Simulation summary

| Formula | Symmetry | Theory | Remark | Energy of mixing from SbAgSe2 and AsAgSe2 in the R-3m structure [meV/atom] |
|---|---|---|---|---|
| SbAs3Ag4Se8 | R-3m | PET-OMat-S (machine-learned potential) | doubtful: the cell and its end members may not have kept one structure | 5.842 |